Compound	Symmetry	System	Functional	Remark	Cell volume per atom [Å³/atom]
NaSrHfNbO6	F-43m	-	MACE-MPA-0 (machine-learned potential)	-	13.6
CdZnS2	P3m1	-2% biaxial strain in the (0001) plane	Stillinger-Weber (force field)	-	21.6
ordered In$_{0.25}$Al$_{0.75}$Sb$_{0.25}$As$_{0.75}$	P3m1, trigonal	-	DFT-LDA	-	25.0
AgSb$_{2}$Se$_{4}$	R$\bar{3}$m, rhombohedral	-	r2SCAN+D3(BJ)	-	24.6
Ag$_{2}$CuIn$_{2}$	C2/m, monoclinic	+3% biaxial strain in the (010) plane	r²SCAN	-	19.3
Sr$_{3}$Zn$_{4}$Si$_{2}$	C2/m, monoclinic	at 6 GPa	r²SCAN	-	21.7
double perovskite Sr$_{2}$AlTaO$_{6}$	Fm$\bar{3}$m, cubic	+1.5% biaxial strain in the (110) plane	r²SCAN	-	12.1
Li$_{6}$H$_{2}$ClF$_{3}$	Cm, monoclinic	-	HSE	-	10.1
CoNi2Zn	P4/mmm	-	MS2	-	11.0
MgCoNi$_{3}$O$_{8}$	R$\bar{3}$m, rhombohedral	-3% biaxial strain in the (11-20) plane	HISS	doubtful: the cell isn't fully relaxed	9.5
ordered Ba$_{0.5}$Sr$_{0.5}$TiO$_{3}$	P4/mmm, tetragonal	+1.6% biaxial strain in the (001) plane	PET-OMat-S (machine-learned potential)	-	13.0
TlGaF$_{6}$	R$\bar{3}$, rhombohedral	+3% biaxial strain in the (0001) plane	r²SCAN	-	13.8
Y$_{2}$Pt$_{6}$Al	C2/m, monoclinic	-0.75% biaxial strain in the (001) plane	r²SCAN	-	17.9
Ni4AgSe8	F-43m	-	GGA-PBEsol	-	19.6
TaCo	P4/mmm, tetragonal	-	PET-OMat-S (machine-learned potential)	not the ground state	14.6
Mn$_{2}$FeCo	Amm2, orthorhombic	-	r²SCAN	-	10.2